{"formula": "wurtzite Al0.67Sc0.33N(0001) film sandwiched between Co-terminated CoAl(001) electrodes under short-circuit conditions", "case": "8 cation planes thick, ordered alloy with zigzag chains of the rarer cation, CsCl-type CoAl strained to fit the film, abrupt single-domain model, planes counted from the interface that the polarization points away from", "xc": "r2SCAN+rVV10", "remark": "not checked against measurements", "g(EF) for cation layer 1 [per eV per cation]": 0.035, "g(EF) for cation layer 2 [per eV per cation]": 0.0036, "g(EF) for cation layer 3 [per eV per cation]": 0.00043, "g(EF) for cation layer 4 [per eV per cation]": 6.4e-05, "g(EF) for cation layer 5 [per eV per cation]": 9.8e-05, "g(EF) for cation layer 6 [per eV per cation]": 0.00052}
{"formula": "aqueous cleavage of the Si-Cl bond of Si(SiH3)3-Cl (a cluster model of silicon after a halogen's etch) by water (helped by F⁻)", "case": "3 additional explicit water molecules, 1 M etchant, direct pathway without adduct formation", "xc": "ωB97M-V/C-PCM//B3LYP-D4", "remark": "this method missed its lab check", "Gibbs free energy of the reactant complex relative to the separated reactants at 25 °C [kJ/mol]": 27.4, "Gibbs free energy change from the separated reactants to the product complex at 25 °C [kJ/mol]": -26.0}
{"formula": "OH-terminated α-cristobalite SiO2(101) with 4.9 OH nm⁻² as single silanols", "case": "reaction O-H* + GeCl4 → O-GeCl3* + HCl (first ligand exchange), cell area 1.63 nm²", "xc": "RPBE//r2SCAN+rVV10", "remark": "r2SCAN+rVV10 missed its lab check on barriers; a higher saddle may lie on the way", "activation energy Ea measured from the adsorbed state [eV]": 1.07, "ΔE‡ relative to separated reactants [eV]": 1.34, "reverse activation energy relative to the adsorbed products [eV]": 0.91, "overall ΔE‡ including the desorption step (greatest rise from any state to any that follows it) [eV]": 1.34}
{"formula": "gas-phase dissociation GeCl3(dmae)⁺ (rearranged) → GeCl2(dmae) + Cl⁺", "case": "dmae: 2-dimethylaminoethoxo", "xc": "ωB97M-V//ωB97X-D3(BJ)", "remark": "not checked against measurements", "dissociation energy at 0 K [eV]": 8.76}
{"formula": "gas-phase dissociative ionization e⁻ + CH2(SiMe3)2 → CH2SiMe3 + SiMe3⁺ + 2 e⁻", "case": "parent molecule: bis(trimethylsilyl)methane", "xc": "PBE0-D3(BJ)//ωB97X-D3(BJ)", "remark": "not checked against measurements", "reaction threshold energy from thermochemistry at 0 K [eV]": 10.03}
{"formula": "zinc-blende GaAs", "case": "oxygen dopant on an arsenic site (O_As)", "xc": "DD-RSH-CAM", "d_min(O–Ga), q = +1 [Å]": 2.00, "distance of the O atom from the lattice site, charge +1 [Å]": 0.48, "d_min(O–Ga), q = 0 [Å]": 1.97, "distance of the O atom from the lattice site, charge 0 [Å]": 0.49, "d_min(O–Ga), q = -1 [Å]": 1.94, "distance of the O atom from the lattice site, charge -1 [Å]": 0.79}
{"formula": "M-phase (P21/c) HfO2 (110) film with 8 layers of metal ions and vacuum on both sides", "case": "εxx = εyy = -3%, clean slab", "xc": "HSE06 on r2SCAN+rVV10 geometries", "remark": "not checked against measurements; the k-mesh can miss a band edge", "mean IE of the two faces [eV]": 6.61, "electron affinity referenced to the mean vacuum level of the two surfaces [eV]": 1.50, "calculated band gap Eg (counting any surface states) [eV]": 5.10}
{"formula": "P42/nmc-phase Hf0.25Zr0.75O2 whose cation sites are 12.5% Y and whose O sites are 3.12% vacant, the vacancies compensating the dopant", "case": "relaxed lattice parameters and positions (zero stress), one Zr21Hf7Y4O62 SQS, no configurational averaging", "xc": "DFT (PBEsol)", "remark": "the same calculation in r2SCAN+rVV10 missed its lab check; the tetragonal cell is distorted, and is tetragonal only on average", "average clamped static dielectric constant": 35.3, "smallest principal static relative permittivity, strain-clamped": 30.9, "intermediate principal value of the clamped static dielectric tensor": 36.0, "ε_max^S (static, largest principal value)": 38.9}
{"formula": "reaction RuS2(g) → RuS(g) + S(g)", "xc": "CCSD(T)//ωB97X-D3(BJ)", "remark": "not checked against measurements; some of this molecule's thresholds have a large triples correction; a ground state's spin is unsure", "BDE at 0 K [eV]": 3.85}
{"formula": "gas-phase dissociative electron attachment e⁻ + dmamp → (CH3)2NCH2C(CH3)2 + O⁻", "case": "parent molecule: 1-dimethylamino-2-methyl-2-propoxyl radical", "xc": "PBE0-D3(BJ)//ωB97X-D3(BJ)", "remark": "not checked against measurements", "reaction threshold energy from thermochemistry at 0 K [eV]": 2.56}
{"formula": "cubic Pt", "sg": "Fm-3m, cubic", "case": "bound vacancy–chlorine pair, chlorine with 9 Pt in its first coordination shell", "xc": "r2SCAN meta-GGA", "remark": "run without spin, though r2SCAN would give the crystal moments", "lowest of the three local vibrational mode energies of Cl (host atoms fixed) [meV]": 23, "Cl LVM energy (middle of 3 modes, fixed host) [meV]": 23, "highest of the three localised-mode energies of chlorine (frozen host) [meV]": 27}
{"formula": "decomposition step of surface-bound cyclic CH2CH2CH2CHCH to cyclic CH2CH2CHCHCH plus adsorbed H on Ir(211)", "xc": "rev-vdW-DF2", "breaking C-H bond distance at the TS [Å]": 1.47, "ν_imag of the transition state (magnitude, slab frozen) [cm-1]": 727, "total net Bader charge of the adsorbed species in the TS geometry [e]": 0.03, "E_ZPE(TS) − E_ZPE(IS) [eV]": -0.10}
{"formula": "In-Ga-Zn oxide (amorphous, 1:1:2 metal atomic ratio)", "case": "O atom (of a hydroxyl; neighbours Ga at 1.95 Å (which has 4 O), Zn at 2.01 Å (4 O), In at 2.35 Å (5 O); H at 0.981 Å; 0.98 Å from the defect) at interstitial H (charge +1; as a hydroxyl; nearest metals Ga at 2.5 Å, Zn at 2.6 Å, Zn at 2.6 Å, Ga at 2.7 Å and In at 2.7 Å)", "xc": "r2SCAN meta-GGA", "remark": "such values missed their lab check; a learned potential made the glass", "NQCC C_Q for ¹⁷O [MHz]": -5.67, "ηQ": 0.36}
{"formula": "the gas-phase dissociation InClBr → InBr + Cl", "xc": "CCSD(T)//ωB97X-D3(BJ)", "remark": "not checked against measurements", "BDE at 0 K [eV]": 1.83}
{"formula": "monoclinic ZrO2", "case": "carbon dopant on an oxygen site (C_O), charge +2, spin 1, on the O site with 3 Zr at a mean 2.09 Å, about C1 symmetry, nucleus: C with 1 O at 1.32 Å and 3 Zr at 2.37 to 2.44 Å, part of the defect and with the most spin", "xc": "DD-PBE0 on HSE06 geometries", "remark": "this charge is never the stable one; the ground state is unsure", "isotropic ¹³C hyperfine coupling constant [MHz]": 63.2, "anisotropic ¹³C HFC A_aniso (A∥ = A_iso + 2A_aniso) [MHz]": -30.7, "spin-up minus spin-down electron count in the atom's Voronoi cell [electrons]": 1.193}
{"formula": "low-density amorphous InGaZnO4 (4.75 g/cm³)", "case": "Zn atom (bonded to 4 O at 1.89 to 2.04 Å), defect-free, melt-quenched sample 5", "xc": "r2SCAN with semicore states", "remark": "such values missed their lab check; a learned potential made the glass", "C_Q(⁶⁷Zn) [MHz]": 20.7}
{"formula": "tetragonal Ru2Al3", "sg": "I4/mmm, tetragonal", "case": "off-center F on the Al site, Al 4e site", "xc": "r2SCAN + defect scattering theory", "remark": "not checked against measurements", "average residual resistivity per at.% over crystal directions, dilute limit [μΩ cm per at.%]": 48.5, "a-axis residual resistivity per atomic percent in the dilute limit [μΩ cm per at.%]": 20.3, "c-axis residual resistivity per atomic percent in the dilute limit [μΩ cm per at.%]": 105}
{"formula": "the gas-phase dissociation HfF(NMe2)3 → Hf(NMe2)3 + F", "xc": "B2GP-PLYP-D3(BJ)//ωB97X-D3(BJ)", "remark": "not checked against measurements", "BDE at 0 K [eV]": 7.10}
{"formula": "surface reaction MoF6* + SiH3* ⟶ MoF5* + SiH3F* on the Si-terminated tetragonal MoSi2(112) slab", "xc": "harmonic transition-state theory on optB88-vdW//rev-vdW-DF2", "remark": "the same calculation in rev-vdW-DF2 missed its lab check on barriers; the saddle is only one stage's, and another may be higher; DFT didn't follow the whole path", "base-10 logarithm of the per-site forward rate constant in s⁻¹ at 200 °C and unit coverages": -5.1, "base-10 logarithm of the per-site forward rate constant in s⁻¹ at 300 °C and unit coverages": -2.0, "base-10 logarithm of the per-site forward rate constant in s⁻¹ at 400 °C and unit coverages": 0.1, "base-10 logarithm of the per-site reverse rate constant in s⁻¹ at 300 °C and unit coverages": -1.6}
{"formula": "reaction SiCl2I2* → SiCl2I* + I* on Si-terminated ZrSi2(021) (axes c < a < b)", "xc": "harmonic transition-state theory on RPBE//rev-vdW-DF2", "remark": "the saddle is mainly another motion than the bond's breaking", "base-10 logarithm of the per-site reverse rate constant in s⁻¹ at 300 °C and unit coverages": -0.3, "log10 of the reaction probability per gas-surface collision at 300 °C": -7.9}
{"formula": "clean C54-TiSi2(001) slab", "case": "N atom (bonded to 2 C and Si) of intact adsorbed SiMe2(NMe2)2, at a coverage of 0.64/nm²", "xc": "r2SCAN ΔSCF on r2SCAN+rVV10 geometries", "remark": "its lab check passed, but had no case like this; the thin slab distorts; the surface is metastable, as it has a lower form; the hole is probably overscreened in this small cell", "N 1s core-level binding energy (CLBE, Fermi-level reference, aligned to one measured peak) [eV]": 399.57}
{"formula": "2H-MoS2", "sg": "P63/mmc", "case": "Ni on Mo's site", "xc": "DD-RSH-CAM", "d_min(Ni–S), q = 0 [Å]": 2.36, "distance of the Ni atom from the lattice site, charge 0 [Å]": 0.19, "d_min(Ni–S), q = -1 [Å]": 2.33, "distance of the Ni atom from the lattice site, charge -1 [Å]": 0.33, "d_min(Ni–S), q = -2 [Å]": 2.33, "distance of the Ni atom from the lattice site, charge -2 [Å]": 0.34}
{"formula": "conversion of surface-bound cyclo[C(C(C)(CH3))CHCC(CH2)CHCH] to cyclo[C(C(C)(CH3))CCC(CH2)CHCH] by O adatoms, with OH* as co-product, on Ru(0001)", "xc": "RPBE//rev-vdW-DF2", "remark": "not checked against measurements", "reaction energy E_rxn, non-interacting separate adsorbates [eV]": 0.62}
{"formula": "orthorhombic HfNiSi", "sg": "Pnma, orthorhombic", "case": "r²SCAN geometry, b < a < c setting", "xc": "r2SCAN meta-GGA", "⟨vF⟩ [×10⁵ m/s]": 2.91}